| crystal | space group | system | method | remark | result |
|---|---|---|---|---|---|
| Si vacancy (V_Si) near the Al2O3/4H-SiC(0001) interface | - | SiC side of interface 2 between C-face 4H-SiC(000-1) and Al2O3, depth 4.0 Å, site with bonds to 4 C | DFT (r2SCAN) | one site in one model; a metastable level in HSE06; the defect moves or rebonds away from this site; includes a wider rearrangement of the stack; involves a charge that breaks a bond of the interface's own; the same calculation in HSE06 missed its lab check | E(+1/0) − EV in terms of the 4H-SiC valence band edge 1.05 eV |
| IGZO | P2/m | vacancy–H complex (V(In)–H(i)), ordered-cation cell, In site, coordination number 6 (O), d_avg = 2.19 Å, M = 1 μB (q = -1), M = 0 μB (q = -2) | HISS + one-dimensional multiphonon theory with HSE06 coupling | from an extrapolated curve; near or past the s-wave limit, so it only shows fast capture; such values missed their lab check badly, and real capture can be far faster | direct NMP hole capture cross section, 300 K, charge state -2 4.5e-14 cm² |
| reaction Co(acac)3* → Co(CH3C(O)CHC(CH2)O)(acac)2* + H* on Si-terminated CoSi2(111) precovered with 2.0 acac per nm² | - | 1.49 nm² cell, acac: acetylacetonate | harmonic transition-state theory on rev-vdW-DF2 | this method missed its lab check on clean surfaces' barriers; may be too fast, as any rise to the separated fragments isn't counted | lg(k_fwd/s⁻¹) at 200 °C -0.3; lg(k_fwd/s⁻¹) at 300 °C 1.8; lg(k_fwd/s⁻¹) at 400 °C 3.3; log10 of the probability of reaction per impinging gas molecule at 300 °C, provided the layer does not block it -9.7 |
| reaction Ir(MeCp)(chd)* → Ir(chd)* + (MeCp)* on Ir(211) precovered with 7.7 CO per nm² | - | 1.82 nm² cell, chd: 1,3-cyclohexadiene | r2SCAN+rVV10//rev-vdW-DF2 | the same calculation in rev-vdW-DF2 missed its lab check on clean surfaces' barriers; any barrier to entering the layer is left out | transition-state level on the energy profile, with the gas-phase reactant as zero -2.22 eV |
| wurtzite GaN | P63mc | Mg on Ga's site next to interstitial F, charge 0, Cs symmetry, local vibrational mode: the 3rd highest of 6, mostly of atoms other than the defect's F and Mg | RPBE at r2SCAN's lattice | may lie within the host's longitudinal optical band | mode frequency (harmonic) 739 cm-1 |
| gaseous Ta(NEtMe) | - | name: (ethylmethylamido)tantalum | binary-encounter-Bethe (BEB) theory on G0W0 levels//ωB97X-D3(BJ) | not checked against measurements | peak value of the total electron ionisation cross-section Q_ion 19.2 Å²; electron kinetic energy at the ionisation cross-section peak (E_peak) 62 eV |
| pentatitanium trisilicide | P6_3/mcm | V_Ti–H complex, lowest-energy Ti site, H coordinated by 5 Ti | DFT (r2SCAN) | rough, from a coarse k-mesh | defect relaxation volume -0.7 Å^3 |
| CoSi | P213 | He trapped at a vacancy of Si, He next to 7 Co and 6 Si | DFT (r2SCAN) | - | q_Bader(He) -0.11 e; helium atomic volume V from Bader partitioning 4.6 Å^3 |
| clean AlAs(110) surface | - | reaction H2S(g) → SH* + H* (dissociative adsorption; SH goes to the Al atom and H to the As atom) at two bonded surface atoms (bare Al and bare As), lateral cell size 1.36 nm² | transition-state theory on RPBE//r2SCAN+rVV10 | r2SCAN+rVV10 missed its lab check on barriers | log10 reaction rate (s⁻¹ per free site, from the gas, 1 Torr, 400 °C) -0.2; log10 reaction rate (s⁻¹ per free site, from the gas, 1 Torr, 550 °C) 0.4; log10 reaction rate (s⁻¹ per free site, from the gas, 1 Torr, 700 °C) 0.8; log_10 k(400 °C) for barrier crossing by the adsorbed reactant (k in s⁻¹) 7.5; log_10 k(550 °C) for barrier crossing by the adsorbed reactant (k in s⁻¹) 8.6; log_10 k(700 °C) for barrier crossing by the adsorbed reactant (k in s⁻¹) 9.3 |
| HfAl2O5 glass | - | one N2 molecule, at one cell's bottleneck, in a ring of 4 Al, 1 Hf and 5 O atoms, centred 1.92 Å from the nearest atom of the undisturbed glass, closest contact N to Hf 2.29 Å | PBE0-D3(BJ) on r2SCAN+rVV10 geometries | not checked against measurements; a learned potential made the glass; for the intact gas, which may also react with the glass; counted from a lower form of the glass | diffusion barrier (highest point on the lowest-barrier path through the glass, relative to the lowest-energy site) 2.34 eV |
| Cl on O's site in amorphous In-Ga-Zn oxide (In:Ga:Zn = 2:3:1) | - | at an O site originally bonded to Ga at 1.84 Å, Ga at 1.87 Å, In at 2.07 Å | HISS | a learned potential made the glass; not checked against measurements; one site in one model; includes a lasting rearrangement of the glass | Fermi level, counted upwards from the conduction band minimum, at which the ion takes two electrons and parts into a neutral O vacancy and a distant ion (charge +1) -0.38 eV |
| reaction TiCpCl3* → Ti(cyclo[CCHCHCHCH])Cl3* + H* on Al-terminated Al3Ti(110) precovered with 7.1 CH3 per nm² | - | lateral cell area: 1.4 nm² | optB88-vdW//rev-vdW-DF2 | the same calculation in rev-vdW-DF2 missed its lab check on clean surfaces' barriers; an adsorbed state may be short-lived; the layer has a lower arrangement that the search missed; the search may have missed a lower arrangement of the layer; the layer is metastable | forward activation barrier from the adsorbed reactant 2.31 eV |
| amorphous In-Zn oxide (In:Zn = 1:3) | - | In atom (bonded to 6 O; 2.74 Å from the defect) at interstitial H (charge -1; as a hydroxyl; nearest metals Zn at 2.3 Å, Zn at 2.5 Å, Zn at 2.7 Å, In at 2.7 Å and In at 2.7 Å) | DFT (r2SCAN) | such values missed their lab check, which had only other elements; a learned potential made the glass; it may ionize in a larger cell; metals trap two of the electrons, and in HSE06 such forms are almost never as stable as charge +1 | ¹¹⁵In nuclear quadrupole coupling constant (C_Q) 178 MHz; EFG asymmetry parameter η 0.46 |
| yttrium aluminum garnet (YAG) | - | Li-on-Y substitution (Li(Y)) | r2SCAN with HSE06 band edges | a further charge may be stable | maximum stable charge state 0.00 e; lowest value of q among the stable charge states -2 e |
| HfO2 (polar orthorhombic Pca2₁) doped with Ho on 6.25% of the cation sublattice and charge-balanced by vacancies on 1.56% of O sites | - | zero external stress, random alloy modelled by one Hf30Ho2O63 SQS | hybrid DFT (HSE06) | not checked against measurements; 4f levels left out | theoretical band gap (counting any defect levels) 5.00 eV |
| Hf_W substitutional defect in amorphous W64B20N16 | - | arithmetic mean over sites | PBEsol on r2SCAN geometries | not checked against measurements; a learned potential made the glass; some hops end in hardly any well; some hops differ from the host atom's; only 2 sites gave a value; sites were chosen for an easy hop of the host's atom | Ea(vacancy hop) − Ea(W self-hop), from barrier difference minus vacancy binding -0.80 eV |
| amorphous HfO2 on amorphous In3GaZn2O8 | - | added Al atom (bonded to 5 O at 1.77 to 2.06 Å; 2.1 Å into the amorphous HfO2 from the interface) at an O vacancy with 2 Al in place of 2 Hf beside it (charge 0; 1.1 Å into the amorphous HfO2 from the interface) in a stack | PBEsol ΔSCF on HSE06 geometries | atoms' shifts narrowly missed their lab check; one small model of the interface; includes a wider rearrangement of the stack; atoms move off their sites | core-level Al 2p binding energy (on a scale that puts the mean O 1s line of the amorphous HfO2 at 531 eV, calibrated to one measured line of each element) 74.35 eV |
| amorphous SiO2 with 4.1 OH per nm² | - | etch step (*O)2Si(OH)2 + HF(g) + HF(g) → (*O)2SiF(OH) + HF(g) + H2O(g) (HF replacing OH, with a second HF as the proton's relay), at a site where one Si atom starts bonded to O at 1.60, O at 1.63, O at 1.64, O at 1.64 Å, 1.45 nm² cell | r2SCAN+rVV10 | this method missed its lab check on barriers; a higher saddle may lie on the way; one patch of a glass that a learned potential made; one site of one small amorphous model; the surface is metastable, as it has a lower form | activation barrier relative to the adsorbed state 0.71 eV; saddle-point energy relative to the separated reactants -0.62 eV; reverse barrier from the adsorbed products 0.51 eV; effective barrier including desorption, defined as the largest rise from any state to a later state 1.10 eV |
| gallium antimonide | F-43m | PKA on the Ga sublattice, primary knock-on atom with 4 bonds to Sb, given 15.7 eV of kinetic energy along [-1 -0.72 0.65], 11° from head-on with a bonded neighbor, aimed 0.5 Å wide of the Sb atom 2.6 Å ahead, one 144-atom simulation at 0 K | DFT (r2SCAN) | not checked against measurements; the pseudopotentials are a few % off in the closest collision | highest potential energy of any trajectory frame, referenced to the ideal crystal 12.80 eV |
| Aurivillius-phase SrBi2Ta2O9 | Cmc21 | interstitial F, in the growth that favours it most, with chemical potentials relative to the elements of -3.27 eV for F | r2SCAN with HSE06 band edges | a lower state may be missing; not checked against measurements | defect formation energy at the valence band maximum (q = 0) 2.52 eV; defect formation energy at the valence band maximum (q = -1) 3.79 eV; formation energy for EF in the middle of the band gap 1.91 eV |
| In-Ga-Zn oxide (amorphous, 3:1:1 metal atomic ratio) | - | without defects | r2SCAN with semicore states | such values missed their lab check, which had only other elements; a learned potential made the glass | average magnitude of the ¹¹⁵In quadrupole coupling constant C_Q (mean of 8 melt-quenched structures) 219 MHz; mean absolute ¹¹⁵In quadrupolar coupling constant C_Q (minimum of 8 quenched samples) 202 MHz; mean absolute C_Q(¹¹⁵In), max. of 8 quenched samples 230 MHz; 1σ quench-to-quench scatter of the mean absolute C_Q of ¹¹⁵In (8 quenched samples) 9 MHz |
| amorphous In-Ga-Zn oxide (In:Ga:Zn = 5:1:6) | - | O atom (neighbours Ga at 2.07 Å (which has 4 O), In at 2.16 Å (4 O), In at 2.18 Å (5 O), Zn at 2.18 Å (5 O); 2.15 Å from the defect) at an O vacancy (charge 0; the missing O was bonded to 2 In and 1 Ga; nearest metals In at 1.6 Å, Ga at 1.7 Å, In at 2.4 Å, Zn at 3.3 Å and In at 3.6 Å) | DFT (r2SCAN) | such values missed their lab check; a learned potential made the glass; it may ionize in a larger cell | ¹⁷O quadrupolar coupling constant C_Q -2.34 MHz; EFG asymmetry parameter η 0.77 |
| cyclo-CH(O)CHCHCH2CHCH adsorption structure on Rh(100) | - | - | rev-vdW-DF2 | this method missed its lab check | formation energy referenced to gas-phase H2O, CH4 and H2 4.76 eV |
| amorphous In-Zn oxide (In:Zn = 1:2) | - | Zn atom (bonded to 4 O; 3.84 Å from the defect) at interstitial H (charge -1; as a hydroxyl; nearest metals Zn at 2.4 Å, Zn at 2.4 Å, Zn at 2.4 Å, Zn at 2.4 Å and In at 2.5 Å) | LAK on r2SCAN geometries | such values missed their lab check; a learned potential made the glass; it may ionize in a larger cell; metals trap two of the electrons, and in HSE06 such forms are almost never as stable as charge +1 | nuclear quadrupole coupling constant C_Q of ⁶⁷Zn -28.1 MHz |
| reaction H2* → 2 H* on Si-terminated tetragonal WSi2(112) precovered with 12.1 Si per nm² | - | lateral cell area: 1.24 nm² | r2SCAN+rVV10//rev-vdW-DF2 | the same calculation in rev-vdW-DF2 missed its lab check on clean surfaces' barriers; the surface itself rearranges | forward activation barrier from the adsorbed reactant 1.00 eV; ETS − E(separately adsorbed products) 1.77 eV; transition-state level on the energy profile, with the gas-phase reactant as zero 0.93 eV; transition-state destabilisation relative to the clean surface, both energies referenced to the gas (positive = less stable) 0.38 eV |
| bare (111)-oriented silver surface | - | ordered monolayer of the carboxylic acid C13H10O2 (R-COOH → RCOO* + ½ H2, R = biphenyl-4-yl) | BEEF-vdW on rev-vdW-DF2 geometries | this kind of calculation missed its lab check | most favourable monolayer density in terms of energy per molecule (of 3.47, 3.97 and 4.63) 4.63 molecules/nm² |
| amorphous In-Zn-O with In:Zn = 1:5 | - | O atom (neighbours Zn at 1.96 Å (which has 4 O), Zn at 1.97 Å (4 O), Zn at 2.08 Å (4 O), Zn at 2.18 Å (3 O); 2.72 Å from the defect) at an O vacancy (charge 0; the missing O was bonded to 4 Zn; nearest metals Zn at 1.4 Å, Zn at 1.7 Å, Zn at 2.1 Å, Zn at 2.5 Å and Zn at 3.6 Å), broadened by 1 eV, energy scale aligned to the experimental peak of ZnO | LAK with a full core hole on r2SCAN geometries | such values missed their lab check; a learned potential made the glass | O K-edge absorption onset at a cross section of 0.25 Mb 531.55 eV; centroid energy of the O K-edge absorption spectrum between 528 and 548 eV 538.24 eV; location of the 1st of 2 maxima in the O K-edge absorption cross-section 533.8 eV; photon energy of O K-edge absorption peak 2 of 2 542.6 eV |
| cubic yttria | Ia-3 | Hf-on-Y substitution (Hf(Y)), Y site with O coordination number 6 and average bond distance 2.28 Å, supercell moment 0 μB for charge +1, 1 μB for charge 0, metastable atomic arrangement for charge +1 | DFT (r2SCAN) | this method missed its lab check | (+/0) thermodynamic transition level above the valence band edge 4.37 eV; (+/0) thermodynamic transition level below the conduction band edge 0.30 eV |
| monoclinic zirconium dioxide | P2_1/c | Cl–Mg complex (Cl(O)–Mg(Zr)), charge -2, spin 1/2, on the O site with 3 Zr at a mean 2.09 Å, about C1 symmetry, nucleus: Zr with 6 O at 2.12 to 2.29 Å and 1 Cl at 2.48 Å, with the most spin | DD-PBE0 on HSE06 geometries | - | spin density integrated over the atom's Voronoi cell 0.353 electrons |
| amorphous Ga-Zn-O with Ga:Zn = 1:1 | - | Ga atom (bonded to 4 O; 3.37 Å from the defect) at interstitial H (charge -1; as a hydroxyl; nearest metals Ga at 2.3 Å, Zn at 2.4 Å, Zn at 2.6 Å, Zn at 2.7 Å and Zn at 2.9 Å) | DFT (r2SCAN) | such values missed their lab check; a learned potential made the glass; metals trap two of the electrons; the sign means little, as η is near 1 | ⁷¹Ga quadrupolar coupling constant C_Q 8.4 MHz; EFG asymmetry parameter η 0.98 |
| MgO | Fm-3m | B on Mg's site next to Sc on Mg's site, charge +2, Cs symmetry, local vibrational mode: the highest of 4 | PBEsol at r2SCAN's lattice | its lab check passed, but had no case like this | mode frequency (harmonic) 1139 cm-1 |
| LaAlO3 glass | - | one Ar atom | r2SCAN+rVV10 | not checked against measurements; a learned potential made the glass; in some cells one of the path's saddles is unconfirmed, so the barrier may be too low, or counted from a lower form of the glass, or a structure isn't fully relaxed | diffusion energy barrier ΔE_diff (top of the easiest pathway through the glass, with the lowest-energy site as zero), median value for 5 cells 2.58 eV; diffusion barrier height ΔE‡ + ΔZPE (highest point of the easiest path through the glass minus the lowest site, median of 5 cells) 2.58 eV |